Task: estimate the PBE result for Ru2PS2Br (P21) (+2.25% biaxial strain in the (001) plane).
Answer: theoretical band gap 0.00 eV

Task: estimate the PBEsol result for TiNbCo2Si2 (P21/m).
Answer: theoretical band gap 0.00 eV

Q: What does PBE give for Fe2Ni2O (Cmmm) ([001] axis strained uniaxially by +1.5%)?
A: The theoretical band gap is 0.00 eV.

Task: estimate the HSE06@PBE result for ordered Al0.75In0.25N (I4/mmm) (+2.4% [001] uniaxial strain, lateral dimensions fixed).
Answer: theoretical band gap 3.17 eV